Calculated properties

formula  space group  case  theory  result
tetragonal FeCoPt  No. 107  -  PBE  crystal density 13.19 g cm⁻³; avg. NN distance rNN 2.524 Å; unit-cell parameter a 2.736 Å; average of the 12 shortest interatomic distances from the Pt site 2.698 Å
PbHf3O4H6  Fm-3m  at 12 GPa  PBEsol  crystal density 9.919 g cm⁻³; avg. NN distance rNN 2.037 Å; average of the 8 shortest interatomic distances from the Hf site 2.040 Å
hexagonal Co3Cu  No. 187  -  PBEsol  crystal density 9.339 g cm⁻³; avg. NN distance rNN 2.434 Å; unit-cell parameter a 2.467 Å; unit-cell parameter c 8.106 Å; average of the 12 shortest interatomic distances from the Cu site 2.500 Å
rhombohedral Sc3AlN4  No. 166  -  PBEsol  crystal density 4.332 g cm⁻³; avg. NN distance rNN 2.174 Å; unit-cell parameter a 3.097 Å; unit-cell parameter c 30.16 Å; average of the 6 shortest interatomic distances from the Al site 2.112 Å